Task: estimate the DFT-HSE06 result for the (V_O + C_O) complex in monoclinic O2Zr (P21/c) (charge -1, spin 1/2, on the O site with 4 Zr at a mean 2.21 Å and the O site with 3 Zr at a mean 2.09 Å, about C1 symmetry, nucleus: Zr with 5 O at 2.07 to 2.32 Å and 1 C at 2.10 Å, 3.47 Å from the atom with the most spin) (remark: hardly checked against measurements for such a metal; the orbital term is left out, and may be large; the isotropic part lacks core polarization).
Answer: axial ⁹¹Zr hyperfine coupling b (A∥ = a + 2b) -7.21 MHz

Q: What does r2SCAN on HSE06 geometries give for F_O in HfO4Zr (Pc) (polar orthorhombic phase, Hf and Zr in alternate (001) planes, charge 0, spin 1/2, on the O site with 1 Hf and 2 Zr at a mean 2.11 Å, about C1 symmetry, nucleus: Zr with 7 O at 2.07 to 2.22 Å, 3.33 Å from the atom with the most spin) (remark: hardly checked against measurements for such a metal; the orbital term is left out, and may be large; the isotropic part lacks core polarization; in a test radical the isotropic part was over 25% off the all-electron value)?
A: The axial ⁹¹Zr hyperfine coupling b (A∥ = a + 2b) is -3.46 MHz.